Simulation summary

Calculations on Zn(C2H5)2Cl adsorbed on Ru(0001) with rev-vdW-DF2 yield a shortest Zn–Ru bond length between adsorbate and surface of 2.50 Å, a shortest C–Ru bond length between adsorbate and surface of 2.31 Å, a shortest Cl–Ru bond length between adsorbate and surface of 2.58 Å, an intra-adsorbate Zn–C bond length of 2.25 Å, a C-C bond length of the adsorbed species of 1.52 Å and an intra-adsorbate Zn–Cl bond length of 2.27 Å.